Calculated properties

DD-PBE0 on HSE06 geometries predicts that a pair made of H at an interstitial site and H at an interstitial site in monoclinic zirconia (space group P21/c) (charge -1, spin 1/2, about C1 symmetry, nucleus: Zr with 7 O at 2.05 to 2.28 Å, 5.72 Å from the atom with the most spin) (remark: not checked against measurements; this charge is never the stable one) has a quadrupolar coupling constant of ⁹¹Zr of -23.8 MHz.
PBEsol on HSE06 geometries predicts that a Ga substitutional on Hf in HZO (space group Pc) (polar orthorhombic phase, Hf and Zr in alternate (001) planes, charge -2, spin 1/2, about C1 symmetry, nucleus: Zr with 7 O at 2.01 to 2.29 Å, 3.46 Å from the atom with the most spin) (remark: this charge is never the stable one) has a quadrupolar coupling constant of ⁹¹Zr of -24.0 MHz and a Voronoi atomic spin population ρ of 0.008 electrons.